{"formula": "Ba11BiCu6W6O36", "sg": "No. 1", "xc": "r²SCAN+U", "theoretical band gap [eV]": 0.00}
{"formula": "PtTe5", "sg": "P2/m", "xc": "r²SCAN+rVV10", "shear modulus [GPa]": 25, "Young's modulus [GPa]": 62}
{"formula": "Li4MgSiTe4I2", "sg": "No. 21", "xc": "r²SCAN+rVV10", "magnetic moment [μB/atom]": 0.00}
{"formula": "calcium pyrovanadate", "sg": "No. 92", "xc": "DFT-r2SCAN", "magnetic moment [μB/atom]": 0.00}
{"formula": "ScTiC", "sg": "No. 166", "xc": "DFT-r2SCAN", "formation energy [eV/atom]": -0.63}
{"formula": "Ti9Ru15Ge8", "sg": "No. 38", "xc": "DFT-r2SCAN", "largest atomic moment [μB]": 1.10, "magnetisation [T]": 0.00, "size of the spin polarisation at Fermi level [%]": 0.00, "lead of parallel spins over the best other order [meV per magnetic atom]": -13}
{"formula": "PbCdI4", "sg": "I41/a", "case": "(114) surface", "xc": "r²SCAN+rVV10", "surface energy [J/m2]": 0.23}
{"formula": "CoRh2Zn", "sg": "P4/mmm", "case": "(100) surface", "xc": "DFT-r2SCAN", "adsorption energy of O by r2SCAN [eV]": 0.01}
{"formula": "ScGa3Al2", "sg": "P4/mmm", "xc": "DFT-r2SCAN", "volume [Å³/atom]": 16.8}
{"formula": "PbLu2S4", "sg": "Pnma", "case": "(100) surface", "xc": "DFT-r2SCAN", "adsorption energy of whole H2 in r2SCAN [eV]": -0.16}
{"formula": "YPd5Al2", "sg": "No. 139", "xc": "DFT-r2SCAN", "bulk modulus [GPa]": 148}
{"formula": "Cu3Re2O9", "sg": "No. 11", "xc": "DFT-r2SCAN", "remark": "the magnetic order is undecided", "magnetic moment [μB/atom]": 0.07}